DFT results

Task: estimate the HSE06 result for a pair made of a substitutional silver impurity and an interstitial hydrogen atom (Ag_Si–H_i) in diamond cubic Si (No. 227) (charge -1, spin 1/2, about Cs symmetry, nucleus: Si with 4 Si at 2.36 to 2.37 Å, 3.84 Å from the atom with the most spin, mean of 2 alike) (remark: not fully relaxed; the isotropic part lacks core polarization).
Answer: principal ²⁹Si hyperfine value (smallest in size) -24.1 MHz, principal ²⁹Si hyperfine value (middle in size) -25.0 MHz and principal ²⁹Si hyperfine value (largest in size) -37.1 MHz

Q: What does HSE06 give for a pair made of phosphorus replacing silicon and a missing silicon atom (PSi–VSi) in α-quartz SiO2 (No. 154) (charge 0, spin 1/2, about C1 symmetry, nucleus: Si with 4 O at 1.61 to 1.62 Å, 3.11 Å from the atom with the most spin) (remark: the isotropic part lacks core polarization)?
A: The principal ²⁹Si hyperfine value (smallest in size) is 0.47 MHz, the principal ²⁹Si hyperfine value (middle in size) is 0.49 MHz and the principal ²⁹Si hyperfine value (largest in size) is -0.77 MHz.

Task: estimate the HSE06 result for a pair made of carbon replacing nitrogen and carbon replacing nitrogen (CN–CN) in β-Si3N4 (No. 176) (charge -1, spin 1/2, on the N site with 3 Si at a mean 1.73 Å and the N site with 3 Si at a mean 1.73 Å, about C3h symmetry, nucleus: Si with 4 N at 1.70 to 1.74 Å, 4.3 Å from the atom with the most spin, mean of 3 alike) (remark: this charge is never the stable one; the isotropic part lacks core polarization).
Answer: principal ²⁹Si hyperfine value (smallest in size) 2.36 MHz, principal ²⁹Si hyperfine value (middle in size) 2.54 MHz and principal ²⁹Si hyperfine value (largest in size) 2.96 MHz

Task: estimate the HSE06 result for interstitial C next to interstitial F in 4H-SiC (P63mc) (4H polytype, charge -2, spin 1/2, about Cs symmetry, nucleus: Si with 4 C at 1.80 to 1.93 Å and 1 F at 1.91 Å, 1.8 Å from the atom with the most spin, mean of 2 alike) (remark: the isotropic part lacks core polarization).
Answer: principal ²⁹Si hyperfine value (smallest in size) -24.7 MHz, principal ²⁹Si hyperfine value (middle in size) -26.3 MHz and principal ²⁹Si hyperfine value (largest in size) -36.7 MHz